First-principles data

[DFT-r2SCAN] NbIr2Al3 (P4/mmm): C33 = 282.9 GPa, C44 = 141.1 GPa, ν_VRH = 0.261, longitudinal acoustic velocity (polycrystalline average) = 5.831 km s⁻¹, aggregate shear-wave velocity V_S = 3.318 km s⁻¹, Debye characteristic temperature from elastic data = 450.4 K
[DFT-r2SCAN] trigonal Mg₂TaTi₃C₂ (P3m1): C33 = 191.2 GPa, C44 = 41.69 GPa, ν_VRH = 0.249, longitudinal acoustic velocity (polycrystalline average) = 6.096 km s⁻¹, aggregate shear-wave velocity V_S = 3.522 km s⁻¹, Debye characteristic temperature from elastic data = 467.3 K